Calculated properties

Formula	Space group	Case	Functional	Remark	Result
gallium aluminum arsenide GaAl6As7	#119	-	r2SCAN+rVV10	-	reciprocal of the direction-averaged inverse hole effective mass 0.252 m_0
GaNbO4	C2/m	-	DFT-r2SCAN	without LO-TO splitting	ω_max(Γ) 926 cm^-1
BaAg2Ga3 intermetallic	#191	-	optB88-vdW	-	atomic volume 22.0 A^3/atom
In3TlH4S4	#1	-	r2SCAN+D3(BJ)	-	atomic volume 22.6 A^3/atom
Hf2ZrGa3 intermetallic	#65	-	DFT-PBEsol	-	atomic volume 17.8 A^3/atom
VPd intermetallic	#51	-	DFT-r2SCAN	-	heat of formation -0.16 eV/atom
Rh3Ga	Pm-3m	-	DFT-PBEsol	-	atomic volume 13.6 A^3/atom
MgTiPt6	P4/mmm	-	DFT-HSE06	without LO-TO splitting	ω_max(Γ) 293 cm^-1
magnesium telluride	#216	-	HSE06+BSE	-	n_BSE(589 nm) 2.770
GaZnAsO	#29	-	DFT-PBEsol	-	heat of formation -0.78 eV/atom
scandium aluminum nitride ScAlN2	#115	+2% biaxial (110) strain at constant perpendicular cell length	WC	-	calculated minimum direct energy gap 2.850 eV
V2Na2MgBaO8	#147	-	r2SCAN+D3(BJ)-ATM	-	softest optical mode frequency at q = 0 (negative if unstable) 69.92 cm^-1; average high-frequency dielectric constant 3.282; zero-frequency electronic refractive index (directional average) 1.812; optical birefringence (extraordinary minus ordinary) -0.027